## amorphous As2Se3, reaction As-As + H2 → As-H + H-As of one molecule with one As-As bond, at one 2.54 Å bond picked for a low transition state, with the attacked As bonded to 2 Se and 1 As, and the leaving As to 2 Se and 1 As at angles of 84° and 99° to the bond
rev-vdW-DF2 on r²SCAN+rVV10 geometries results
remark: not checked against measurements; a learned potential made the glass
pre-reaction complex (PRC) formation energy from the free gas molecule and the empty glass host: -0.02 eV

## vitreous Ta$_3$N$_5$, reaction Ta-N + H2 → Ta-H + H-N of one molecule with one Ta-N bond, at one 2.15 Å bond picked as typical, with the attacked Ta bonded to 6 N, and the leaving N to 4 Ta at angles of 77°, 103° and 163° to the bond
PBE0-D3(BJ) on r²SCAN+rVV10 geometries results
remark: not checked against measurements; a learned potential made the glass; other bonds change too; the search is unsure in glasses with a metal
pre-reaction complex (PRC) formation energy from the free gas molecule and the empty glass host: 1.40 eV

## organosilicate glass (SiCOH) with one methyl group to each Si (modelled as Si22C22O33H66), reaction Si-O + CH3OH → Si-OCH3 + H-O of one molecule with one Si-O bond, at one 1.63 Å bond picked as typical, with the attacked Si bonded to 3 O and 1 C, and the leaving O to 2 Si at an angle of 130° to the bond
r²SCAN on r²SCAN+rVV10 geometries results
remark: not checked against measurements; the glass is a bond-switching model
pre-reaction complex (PRC) formation energy from the free gas molecule and the empty glass host: -0.17 eV

## vitreous HfAl$_2$O$_5$, reaction Hf-O + NH3 → Hf-NH2 + H-O of one molecule with one Hf-O bond, at one 1.95 Å bond picked for a low transition state, with the attacked Hf bonded to 6 O, and the leaving O to 1 Al and 1 Hf at an angle of 161° to the bond
r²SCAN+rVV10 results
remark: not checked against measurements; a learned potential made the glass; other bonds change too; the search is unsure in glasses with a metal; includes a lasting rearrangement of the glass
pre-reaction complex (PRC) formation energy from the free gas molecule and the empty glass host: 0.74 eV

## amorphous LaAlO3, reaction La-O + H2 → La-H + H-O of one molecule with one La-O bond, at one 2.79 Å bond picked for a low transition state, with the attacked La bonded to 6 O, and the leaving O to 4 La at angles of 87°, 127° and 130° to the bond
r²SCAN on r²SCAN+rVV10 geometries results
remark: not checked against measurements; a learned potential made the glass; the search is unsure in glasses with a metal
pre-reaction complex (PRC) formation energy from the free gas molecule and the empty glass host: 0.10 eV

## densified form of amorphous SiO$_2$, reaction Si-O + NH3 → Si-NH2 + H-O of one molecule with one Si-O bond, at one 1.65 Å bond picked for a low transition state, with the attacked Si bonded to 4 O, and the leaving O to 2 Si at an angle of 123° to the bond
PBE0-D3(BJ) on r²SCAN+rVV10 geometries results
remark: not checked against measurements; the glass is a bond-switching model
pre-reaction complex (PRC) formation energy from the free gas molecule and the empty glass host: -0.66 eV

## p-OSG (SiCOH) with 2 CH3 per 3 Si (cell composition Si$_{27}$C$_{18}$O$_{45}$H$_{54}$), reaction Si-O + H2S → Si-SH + H-O of one molecule with one Si-O bond, at one 1.63 Å bond picked as typical, with the attacked Si bonded to 3 O and 1 C, and the leaving O to 2 Si at an angle of 143° to the bond
r²SCAN on r²SCAN+rVV10 geometries results
remark: not checked against measurements; the glass is a bond-switching model
pre-reaction complex (PRC) formation energy from the free gas molecule and the empty glass host: -0.18 eV

## vitreous SrTiO$_3$, reaction Sr-O + H2 → Sr-H + H-O of one molecule with one Sr-O bond, at one 2.48 Å bond picked as typical, with the attacked Sr bonded to 6 O, and the leaving O to 1 Ti and 3 Sr at angles of 99°, 110° and 149° to the bond
r²SCAN+rVV10 results
remark: not checked against measurements; a learned potential made the glass; other bonds change too; the search is unsure in glasses with a metal
pre-reaction complex (PRC) formation energy from the free gas molecule and the empty glass host: 0.52 eV

## vitreous CaMgSi$_2$O$_6$, reaction Mg-O + NH3 → Mg-NH2 + H-O of one molecule with one Mg-O bond, at one 2.1 Å bond picked for a low transition state, with the attacked Mg bonded to 5 O, and the leaving O to 1 Si, 2 Mg and 1 Ca at angles of 94°, 96° and 163° to the bond
PBE0-D3(BJ) on r²SCAN+rVV10 geometries results
remark: not checked against measurements; a learned potential made the glass; other bonds change too; the search is unsure in glasses with a metal
pre-reaction complex (PRC) formation energy from the free gas molecule and the empty glass host: -0.53 eV

## organosilicate glass (SiCOH) with one methyl group to three Si (modelled as Si30C10O55H30), reaction Si-CH3 + CH3OH → Si-OCH3 + CH4 of one molecule with one Si-CH3 bond, at one 1.83 Å bond picked as typical, with the attacked Si bonded to O at 1.61, O at 1.62, O at 1.64 and C at 1.83 Å, and the leaving C to 3 H and 1 Si at angles of 110°, 111° and 112° to the bond
rev-vdW-DF2 on r²SCAN+rVV10 geometries results
remark: not checked against measurements; the glass is a bond-switching model
pre-reaction complex (PRC) formation energy from the free gas molecule and the empty glass host: -0.09 eV

## borophosphosilicate glass (BPSG) with 3 B and 2 P atoms per 14 Si atoms (Si$_{28}$B$_6$P$_4$O$_{75}$ cell), reaction B-O + HBr → B-Br + H-O of one molecule with one B-O bond, at one 1.35 Å bond picked for a low product, with the attacked B bonded to 3 O, and the leaving O to 1 B and 1 Si at an angle of 134° to the bond
r²SCAN on r²SCAN+rVV10 geometries results
remark: not checked against measurements; the glass is a bond-switching model
pre-reaction complex (PRC) formation energy from the free gas molecule and the empty glass host: 0.48 eV

## vitreous GeSe, reaction Ge-Se + HF → Ge-F + H-Se of one molecule with one Ge-Se bond, at one 2.55 Å bond picked for a low transition state, with the attacked Ge bonded to 2 Se, and the leaving Se to 2 Ge at an angle of 107° to the bond
r²SCAN on r²SCAN+rVV10 geometries results
remark: not checked against measurements; a learned potential made the glass
pre-reaction complex (PRC) formation energy from the free gas molecule and the empty glass host: -0.21 eV

## amorphous Zn2SiO4, reaction Si-O + H2 → Si-H + H-O of one molecule with one Si-O bond, at one 1.61 Å bond picked as typical, with the attacked Si bonded to 4 O, and the leaving O to 1 Si and 2 Zn at angles of 118° and 148° to the bond
PBE0-D3(BJ) on r²SCAN+rVV10 geometries results
remark: not checked against measurements; a learned potential made the glass; the search is unsure in glasses with a metal
pre-reaction complex (PRC) formation energy from the free gas molecule and the empty glass host: -0.10 eV

## hydrogenated amorphous silicon, with 10% H (modelled as H12Si108), reaction Si-Si + H2S → Si-SH + H-Si of one molecule with one Si-Si bond, at one 2.36 Å bond picked as typical, with the attacked Si bonded to 4 Si, and the leaving Si to 4 Si at angles of 88°, 102° and 111° to the bond
r²SCAN on r²SCAN+rVV10 geometries results
remark: not checked against measurements; a learned potential made the glass; other bonds change too; some cells of the glass have a lower form
pre-reaction complex (PRC) formation energy from the free gas molecule and the empty glass host: 2.69 eV

## vitreous GeS$_2$, reaction S-S + HCl → S-Cl + H-S of one molecule with one S-S bond, at one 2.06 Å bond picked for a low product, with the attacked S bonded to 1 S and 1 Ge, and the leaving S to 1 S and 1 Ge at an angle of 114° to the bond
PBE0-D3(BJ) on r²SCAN+rVV10 geometries results
remark: not checked against measurements; a learned potential made the glass
pre-reaction complex (PRC) formation energy from the free gas molecule and the empty glass host: -0.46 eV

## amorphous Hf2Si2O5N2, reaction Hf-O + H2 → Hf-H + H-O of one molecule with one Hf-O bond, at one 2.33 Å bond picked as typical, with the attacked Hf bonded to 5 O and 2 N, and the leaving O to 1 Si and 2 Hf at angles of 87° and 108° to the bond
r²SCAN on r²SCAN+rVV10 geometries results
remark: not checked against measurements; a learned potential made the glass; the search is unsure in glasses with a metal
pre-reaction complex (PRC) formation energy from the free gas molecule and the empty glass host: 0.44 eV